Calculated properties

Formula; Space group; System; Theory; Remark; Surface energy γ [J m-2]
tetragonal ordered Si1.5Ge0.5C(100) slab; I-4m2; 8.2 Å thick; PBE+D3(BJ); doubtful: it includes the strain energy of another functional's geometry; 1.53
orthorhombic ordered Ga0.8Al0.2As(100) slab; Imm2; 4.0 Å thick; GGA-PBEsol; -; 0.59